Computed values

reaction Rh(C2H4)2(Cp)* + H* → Rh(C2H4)2* + CpH* on Rh(111) precovered with 5.1 H per nm², A = 1.57 nm² | rev-vdW-DF2 (remark: the barrier may be too low, as DFT didn't follow the whole path; DFT didn't follow the whole path) | Rh-C distance in the transition state (breaking bond): 2.14 Å | C-H distance in the transition state (forming bond): 1.45 Å | magnitude of the transition state's imaginary frequency (rigid slab): 811 cm-1 | net Bader charge on the adsorbate in the transition state: 0.10 e | zero-point correction to the forward barrier: -0.02 eV